Calculated properties

DFT (r2SCAN) predicts that WTeO6 (#225) has a Te–O nearest-neighbor distance of 1.89 Å and a W–O nearest-neighbor distance of 1.89 Å.
DFT (r2SCAN) predicts that La2ScSnC (#123) has a Sc–C nearest-neighbor distance of 2.31 Å, a La–C nearest-neighbor distance of 2.63 Å and a La–Sn nearest-neighbor distance of 3.50 Å.
DFT (r2SCAN) predicts that Ni5Pt6In (#10) has a Ni–Pt nearest-neighbor distance of 2.59 Å and a Pt–In nearest-neighbor distance of 2.70 Å.
DFT (r2SCAN) gives NbVAl (Imma) a shortest V–V distance of 2.46 Å, a V–Al nearest-neighbor distance of 2.57 Å and a Nb–Al nearest-neighbor distance of 2.94 Å.
r2SCAN+rVV10 gives SrLaAgS3 (Cmcm) an Ag–S nearest-neighbor distance of 2.51 Å, a La–S nearest-neighbor distance of 2.90 Å and a Sr–S nearest-neighbor distance of 2.98 Å.
DFT (r2SCAN) predicts that Ba3PdCu (#11) has a shortest Cu–Cu distance of 2.48 Å, a Ba–Cu nearest-neighbor distance of 3.21 Å and a Ba–Pd nearest-neighbor distance of 3.26 Å.
DFT (r2SCAN) predicts that BaRhIn (P213) has a Rh–In nearest-neighbor distance of 2.61 Å and a Ba–Rh nearest-neighbor distance of 3.21 Å.
DFT (r2SCAN) predicts that ScTi2InN (P4/mmm) has a Ti–N nearest-neighbor distance of 2.09 Å, a Sc–N nearest-neighbor distance of 2.24 Å and a Sc–In nearest-neighbor distance of 2.96 Å.
DFT (r2SCAN) predicts that KSb(SO4)2 (#14) has a S–O nearest-neighbor distance of 1.44 Å, a Sb–O nearest-neighbor distance of 2.03 Å and a K–O nearest-neighbor distance of 2.75 Å.
r2SCAN+rVV10 predicts that AuScTe2 (#38) has an Au–Te nearest-neighbor distance of 2.79 Å and a Sc–Te nearest-neighbor distance of 2.99 Å.
DFT (r2SCAN) gives GdIr2B2 (#70) an Ir–B nearest-neighbor distance of 2.07 Å and a Gd–B nearest-neighbor distance of 2.98 Å.
r2SCAN+rVV10 predicts that CrSI (Pmmn) has a Cr–S nearest-neighbor distance of 2.40 Å and a Cr–I nearest-neighbor distance of 2.71 Å.
DFT (r2SCAN) predicts that Hf4C2BiTe (P-6m2) has a Hf–C nearest-neighbor distance of 2.31 Å, a Hf–Te nearest-neighbor distance of 2.93 Å and a Hf–Bi nearest-neighbor distance of 3.08 Å.
DFT (r2SCAN) predicts that ScZrRhZn (P4mm) has a Sc–Rh nearest-neighbor distance of 2.82 Å, a Zr–Rh nearest-neighbor distance of 2.83 Å and a Sc–Zn nearest-neighbor distance of 2.86 Å.
r2SCAN+rVV10 gives phosphorus (P) (#53) a shortest P–P distance of 2.21 Å.
r2SCAN+rVV10 predicts that BiAtCl2 (#12) has a Bi–Cl nearest-neighbor distance of 2.72 Å and a Bi–At nearest-neighbor distance of 3.13 Å.